First-principles data

Al4B6O15 in R3 by r2SCAN meta-GGA → elastic tensor component C11 164 GPa, elastic tensor component C12 49.1 GPa, elastic tensor component C13 68.8 GPa, elastic tensor component C33 405 GPa, elastic tensor component C44 95.8 GPa, elastic tensor component C14 -14.6 GPa
Ca3Ni4Sn2 in C2/m by r2SCAN meta-GGA → elastic tensor component C11 89.8 GPa, elastic tensor component C12 39.4 GPa, elastic tensor component C13 46.5 GPa, elastic tensor component C22 150 GPa, elastic tensor component C23 64.5 GPa, elastic tensor component C33 122 GPa
Ag2In2Se3S in C2 by r2SCAN+rVV10 → elastic tensor component C11 60.8 GPa, elastic tensor component C12 39.8 GPa, elastic tensor component C13 21.9 GPa, elastic tensor component C22 60.6 GPa, elastic tensor component C23 34.5 GPa, elastic tensor component C33 41.2 GPa
ordered ZrSe0.5S1.5 in No. 12 by r2SCAN+rVV10 → elastic tensor component C44 31.0 GPa, elastic tensor component C55 34.7 GPa, elastic tensor component C66 25.6 GPa, elastic tensor component C15 -18.8 GPa, elastic tensor component C25 -9.0 GPa, elastic tensor component C35 -30.8 GPa
SrMg5Zn2 in No. 71 by r2SCAN meta-GGA → elastic tensor component C44 13.2 GPa, elastic tensor component C55 34.8 GPa, elastic tensor component C66 37.6 GPa
Zr2TaS6 in No. 12 by r2SCAN+rVV10 → elastic tensor component C11 42.5 GPa, elastic tensor component C12 16.9 GPa, elastic tensor component C13 30.0 GPa, elastic tensor component C22 156 GPa, elastic tensor component C23 21.4 GPa, elastic tensor component C33 113 GPa
NbIr in No. 11 by r2SCAN meta-GGA → elastic tensor component C46 -34.8 GPa
YIn3S6 in P21/m by r2SCAN meta-GGA → elastic tensor component C44 20.6 GPa, elastic tensor component C55 33.2 GPa, elastic tensor component C66 34.6 GPa, elastic tensor component C15 6.1 GPa, elastic tensor component C25 2.2 GPa, elastic tensor component C35 7.4 GPa